First-principles data

HfZrO4 [Pc], substitutional magnesium on the hafnium site complexed with a hydrogen interstitial (Mg_Hf–H_i), polar orthorhombic phase, Hf and Zr in alternate (001) planes, charge 0, spin 1/2, about C1 symmetry, nucleus: Zr with 7 O at 2.02 to 2.28 Å, 2.27 Å from the atom with the most spin / r2SCAN on HSE06 geometries (remark: this charge is never the stable one) / quadrupole coupling eQVzz/h of ⁹¹Zr -32.9 MHz / net spin on the atom (in its Voronoi cell) -0.011 electrons
monoclinic ZrO2, substitutional chlorine on the oxygen site complexed with substitutional gallium on the zirconium site (Cl_O–Ga_Zr), charge -1, spin 1/2, on the O site with 3 Zr at a mean 2.09 Å, about C1 symmetry, nucleus: Zr with 6 O at 2.12 to 2.29 Å and 1 Cl at 2.51 Å, with the most spin / HSE06 (remark: not checked against measurements; this charge is never the stable one) / quadrupole coupling eQVzz/h of ⁹¹Zr -20.9 MHz / field-gradient asymmetry η 0.20